Calculated properties

The band of the O-H stretch of weakly hydrogen-bonded OH bonded to Si (the highest in wavenumber of 3 such; 2 modes per cell) at the reacting site after the step Zr-O-H* + HfCl4 → Zr-O-HfCl3* + HCl (earlier: ZrCl4 binds at O-H and loses Cl as HCl, then H2O replaces the grafted group's Cl with OH, releasing HCl (three times)) on hydroxylated (101) face of α-cristobalite SiO2 with 4.9 OH nm⁻² present as single silanols (computational cell 1.6 nm² in area) was studied in r2SCAN+rVV10 (remark: such values missed their lab check in r2SCAN+rVV10; the product may have lower forms), where its harmonic wavenumber (intensity-weighted mean) equals 3763 cm-1 and its harmonic wavenumber with D in place of H equals 2741 cm-1.